TASK on r2SCAN geometries run on Zn2SnO4 (P4122) with substitutional Ti_Sn on 6.25% of Sn sites, 7.7×10²⁰ /cm³, periodic neutral impurities, r2SCAN lattice of the undoped host, spin-orbit coupling neglected (remark: not checked against measurements) finished: lowest Ti d-level centroid in the CB, E − E_VBM = 3.86 eV, low-energy edge of the lowest titanium d level in the conduction band above the valence-band edge = 3.70 eV, top of the lowest resonant Ti d band in the CB, measured from the VBM = 3.98 eV, filling of the lowest titanium d level in the conduction band = 0.0 %, percentage of the lowest Ti d level in the conduction band residing on Ti = 85 %
r2SCAN+rVV10 run on Be-doped wurtzite ZnO with Be on 25% of cation sites, (0001) film, -1% biaxial strain, Zn36Be12O48 SQS cell, homogeneous polarization switching via the h-BN-like structure finished: V‡ per cation site = 20.84 Å^3, axial ratio c/a of the saddle-point configuration = 1.683, calculated bandgap (at the transition state) = 2.07 eV
r2SCAN+rVV10 run on polar tetragonal (P4mm) PbTiO3(001) slab between the (001) faces of two short-circuited gold electrodes, t = 17 cation planes, PbO termination, face-centred cubic Au electrodes at the film's in-plane lattice constant, abrupt monodomain slab (remark: not checked against measurements; the electrode is strained by up to 5.7%) finished: P_z(film center)/P_z(bulk) = 74 %
r2SCAN run on ferroelectric orthorhombic HfO2, complex formed by a La-on-Hf substitution and a N-on-O substitution, charge 0, at a 4-fold site of O, C1 symmetry, local vibrational mode: the only one, mainly a stretch of O-N (remark: the structure may be metastable in r2SCAN; may lie within the host's longitudinal optical band) finished: fraction of the mode's kinetic energy localized on the defect's N atom = 0.42, fraction of the mode's kinetic energy on one O atom 1.53 Å from the defect N atom = 0.38
optB88-vdW on rev-vdW-DF2 geometries run on clean RuAl(110) surface, ordered monolayer of the phosphonic acid C11H25O3P (R-PO(OH)2 → RPO3H* + ½ H2, R = undecyl), packing density 3.99 molecules/nm², 1 per supercell (remark: not checked against measurements; r2SCAN+rVV10's magnetism here may be an artefact; noisy by about 0.05 eV) finished: WF of the uncoated surface = 4.91 eV
r2SCAN+rVV10 run on clean MgO(100), surface O atom (bonded to 5 Mg, and to Ga of the adsorbate; 0.2 Å above the adsorbate-free surface's top heavy atom) beside intact adsorbed GaEt3, coverage 0.71 × 10¹⁴ cm⁻² finished: O-Mg bond length (min) = 2.15 Å, longest O-Mg bond distance = 2.33 Å, O–Ga(ads) bond length = 2.06 Å
ωB97M-V//r2SCAN+rVV10 run on WF6 adsorbed on GaN(10-10), with one OH on each top Ga and one H on each top N, coverage 1.01 per nm², reacted: WOF6 (with O from the surface, on Ga) (remark: not checked against measurements; other products may be lower) finished: reactive adsorption energy from the gas (negative if exothermic) = -1.54 eV
ωB97X-D3(BJ) run on the product complex of the gas-phase ligand exchange RhCl(PF3)2 + SiH(CH3)3 → RhH(PF3)2 + SiCl(CH3)3, singlet finished: entropy with respect to the infinitely separated reactants (298 K, 1 bar) = -157.0 J/(mol K), additional inter-reactant P–H bond distance = 2.21 Å, Mayer bond order of the additional P–H bond between the two reactants = 0.18, Hirshfeld fragment charge (first reactant) = -0.15 e